Computed values

r2SCAN run on Hf3Ni4Si4 in Immm finished: rms electron velocity at the Fermi level = 3.00 10⁵ m/s, ωp (E ∥ a) = 1.17 eV, b-axis plasma energy ħω_p = 1.96 eV, ħω_p,c = 2.42 eV